Relaxed structures from a DFT study of the reaction La-O-H* + LaCp3 → La-O-La(C5H5)2* + CpH (next cycle's ligand exchange; following O-H* + LaCp3 → O-La(C5H5)2* + CpH and then O-La(C5H5)2* + H2O → O-La(C5H5)(OH)* + CpH and then O-La(C5H5)(OH)* + H2O → O-La(OH)2* + CpH; the grafted La is bonded to two O and two OH of the surface) on α-cristobalite SiO2(101) with 4.9 single silanols per nm²

They can include metastable forms, forms that only their symmetry keeps from distorting, and reference structures, such as a clean host or a free molecule. Many lattices were held, and may come from another functional. Learned potentials proposed many of the starting structures, and made any amorphous part.

A slab (10 C, 26 H, 2 La, 66 O and 32 Si atoms), relaxed in r2SCAN+rVV10 with the first 40 atoms held:
136
Lattice="12.8567 0 0 -2.0524 12.6918 0 0 0 30" pbc="T T F"
H 7.08 2.814 6
H 3.353 5.987 6
H -0.375 9.16 6
H 8.755 12.333 6
H 1.73 0.184 6.474
H 10.859 3.357 6.474
H 7.132 6.53 6.474
H 3.405 9.703 6.474
O 5.86 1.102 7.332
O 2.133 4.275 7.332
O 11.262 7.448 7.332
O 7.535 10.621 7.332
Si 6.589 2.542 7.355
Si 2.862 5.715 7.355
Si -0.866 8.888 7.355
Si 8.264 12.061 7.355
Si 2.254 0.294 7.843
O 9.266 0.518 7.774
Si 11.383 3.467 7.843
O 5.539 3.691 7.774
Si 7.656 6.64 7.843
O 1.812 6.864 7.774
Si 3.929 9.813 7.843
O 10.942 10.037 7.774
O 0 2.816 7.898
O 9.129 5.989 7.898
O 5.402 9.162 7.898
O 1.675 12.335 7.898
Si 5.232 0.017 8.345
O 2.383 1.84 8.29
Si 1.505 3.19 8.345
O 11.512 5.013 8.29
Si 10.634 6.363 8.345
O 7.785 8.186 8.29
Si 6.907 9.536 8.345
O 4.058 11.358 8.29
O 7.806 2.577 8.414
O 4.078 5.75 8.414
O 0.351 8.923 8.414
O 9.48 12.096 8.414
Si 9.113 1.723 8.849
Si 1.651 8.062 8.85
Si 10.776 11.233 8.845
O 10.41 2.682 8.866
Si 5.378 4.893 8.853
O 6.68 5.85 8.863
O 2.952 9.021 8.864
O -0.779 12.193 8.869
O 5.271 0.638 9.837
O 1.5 3.842 9.821
O 10.682 7.022 9.813
O 6.861 10.194 9.833
O 5.201 4.303 10.344
O 1.467 7.436 10.324
O 10.528 10.611 10.313
O 8.993 1.151 10.36
O 9.169 5.386 11.192
Si 9.98 6.787 11.236
Si 4.533 0.454 11.26
O 0.098 2.211 11.316
Si 0.872 3.645 11.288
O 5.452 8.583 11.336
Si 6.25 9.986 11.316
O 1.675 11.751 11.27
O 3.583 1.726 11.539
O 8.964 8.001 11.544
O -0.161 4.84 11.63
Si 1.962 7.718 11.843
Si 11.085 10.797 11.819
O 5.269 11.206 11.753
Si 9.445 1.433 11.889
Si 5.673 4.546 11.876
O -0.313 10.159 11.978
O 7.149 3.926 12.133
O 3.411 7.062 12.117
O 2.107 9.291 12.11
O -1.663 12.379 12.147
O 9.569 3.003 12.226
O 5.818 6.121 12.196
O 10.9 0.813 12.257
Si 8.685 4.351 12.344
O 5.668 0.454 12.447
Si 12.486 1.083 12.367
O 2.041 3.685 12.393
O 11.113 6.786 12.389
Si 4.944 7.467 12.408
O 7.467 10.001 12.388
Si 1.208 10.62 12.37
Si 8.758 9.088 12.727
O 8.334 0.722 12.824
Si 3.35 2.784 12.775
O 4.632 3.789 12.845
Si -0.379 5.996 12.751
O 0.885 6.994 12.82
O 10.049 10.065 12.835
Si 5.017 12.405 12.808
O 8.916 5.051 13.805
O 1.361 11.149 13.846
O 0.069 1.594 13.886
H 1.032 1.821 13.94
O 5.106 8.027 13.919
O 3.058 2.009 14.13
H 9.823 5.021 14.141
O 8.436 8.325 14.128
H 8.422 11.833 14.116
O -0.715 5.353 14.211
H 8.682 7.392 14.185
H 6.004 8.16 14.247
O 4.713 11.956 14.354
H 0.004 5.062 14.78
H 5.465 11.841 14.949
La 4.085 0.184 15.186
C 8.397 11.977 15.188
H -0.272 11.456 15.318
H 9.366 1.23 15.396
H 1.433 3.622 15.62
C 9.864 0.388 15.864
O -0.255 12.248 15.878
H 9.42 10.156 15.958
C 8.934 11.102 16.159
La 12.673 0.69 16.296
H 11.71 3.939 16.45
C 0.982 3.244 16.531
C -0.36 3.399 16.964
O 4.972 0.507 17.126
C 10.04 0.189 17.252
C 8.686 11.664 17.434
H 2.712 2.184 17.461
C 1.667 2.47 17.492
H 5.334 0.49 18.013
H 9.687 0.845 18.036
C 12.359 2.723 18.197
H 8.95 11.22 18.386
C 0.75 2.139 18.516
H 11.458 2.672 18.794
H 0.974 1.566 19.408
